Calculated properties

HSE06 gives CsPrO$_2$ in P6$_3$/mmc (remark: 4f levels left out) a calculated energy gap of 4.3 eV.
r2SCAN+rVV10 gives Sr3CuP2 in P3m1 a calculated energy gap of 0.0 eV.
r2SCAN predicts that the (11$\bar{2}$0) surface of barium aluminum niobate (Ba$_2$AlNbO$_6$) in R$\bar{3}$m has a specific surface energy of 1.0 J/m^2.
r2SCAN predicts that the (314) surface of Mn$_3$Co$_4$Al in I4/mmm has a specific surface energy of 2.6 J/m^2.
r2SCAN+U gives neutral V$_{\mathrm{O}}$ in β-MnTe$_2$O$_5$ (O-rich regime) a formation enthalpy of 3.0 eV.
r2SCAN+rVV10 predicts that BeSnN$_2$ in P3m1 has a total magnetic moment per atom of 0.0 μB per atom.
r2SCAN predicts that Rb$_{17}$Na$_6$InAl$_8$F$_{48}$ in Fm$\bar{3}$m has a theoretical density of 3.90 g/cm³ and a crystal binding energy relative to isolated atoms of 4.55 eV/atom.
r2SCAN gives ScCuGe in P$\bar{6}$2m a shear modulus of 75 GPa and an elastic modulus (E) of 185 GPa.
r2SCAN predicts that Ba9As2Se6 in C2/m has a total magnetic moment per atom of 0.0 μB per atom.
r2SCAN gives Zr$_{10}$Ni$_4$Pt$_6$In$_6$Sb$_3$Te in P1 a shear modulus of 57 GPa and an elastic modulus (E) of 150 GPa.
r2SCAN gives Hf2WC3 in Immm a calculated energy gap of 0.0 eV.
r2SCAN gives the (0001) surface of CsGa$_3$Th$_3$Te$_3$ in P$\bar{3}$1m a work function of 0.9 eV.
r2SCAN predicts that the (101) surface of Ti$_3$Mo$_2$Tc$_2$ in Cmcm has a specific surface energy of 2.9 J/m^2.
HSE06 predicts that neodymium tungstate (Nd$_2$W$_3$O$_{12}$) in C2/c (remark: 4f moments left out) has a total magnetic moment per atom of 0.0 μB per atom.
r2SCAN+rVV10 predicts that BaLa$_7$Sb$_6$ in P2$_1$ has a mean atomic volume of 33 Å³/atom.
r2SCAN gives RbV$_{12}$S$_4$ in Cmmm (remark: the magnetic order is undecided) a maximum on-site magnetic moment of 0.75 Bohr magnetons, a magnetization of 0.03 T and an abs((N_↑ − N_↓)/(N_↑ + N_↓)) at E$_F$ of 13 %.